Computed values

compound; space group; functional; result
Rb₃NbPo₂Se₂; No. 42; r2SCAN shifted to the HSE06 gap + spin-orbit coupling; "refractive index at long wavelengths 2.36; electronic permittivity 5.57; refractive index at 589 nm 2.74; birefringence at long wavelengths 0.193; birefringence at 589 nm 0.273; onset of direct absorption at 1 per μm 1.53 eV"
SrP₂; No. 14; r2SCAN shifted to the HSE06 gap; "refractive index at long wavelengths 2.90; electronic permittivity 8.41; refractive index at 589 nm 3.61; birefringence at long wavelengths 0.394; birefringence at 589 nm 0.920; onset of direct absorption at 1 per μm 1.90 eV"
Rb₃Nd₂SmO₆; No. 12; r2SCAN shifted to the HSE06 gap; "refractive index at long wavelengths 1.85; electronic permittivity 3.44; refractive index at 589 nm 1.89; birefringence at long wavelengths 0.079; birefringence at 589 nm 0.086; Abbe number 36"
C₈H₂₈Cu₂N₁₂O₆S₆; No. 2; r2SCAN+rVV10 shifted to the HSE06 gap; "refractive index at long wavelengths 1.79; electronic permittivity 3.20; refractive index at 589 nm 1.83; birefringence at long wavelengths 0.104; birefringence at 589 nm 0.110; Abbe number 25"
LiSr₂NH₂; No. 62; r2SCAN shifted to the HSE06 gap; "refractive index at long wavelengths 2.12; electronic permittivity 4.51; refractive index at 589 nm 2.34; birefringence at long wavelengths 0.082; birefringence at 589 nm 0.139; onset of direct absorption at 1 per μm 2.56 eV"
NaBeB₃O₆; No. 33; r2SCAN shifted to the HSE06 gap; "refractive index at long wavelengths 1.53; electronic permittivity 2.33; refractive index at 589 nm 1.54; birefringence at long wavelengths 0.068; birefringence at 589 nm 0.070; Abbe number 76"
Ba₇H₁₂I₂; No. 174; r2SCAN shifted to the HSE06 gap; "refractive index at long wavelengths 1.99; electronic permittivity 3.96; refractive index at 589 nm 2.06; birefringence at long wavelengths 0.014; birefringence at 589 nm 0.021; Abbe number 19"
Ba8Bi4O17; P1; r2SCAN shifted to the HSE06 gap; "refractive index at long wavelengths 2.14; electronic permittivity 4.58; refractive index at 589 nm 2.34; birefringence at long wavelengths 0.083; birefringence at 589 nm 0.180; onset of direct absorption at 1 per μm 2.48 eV"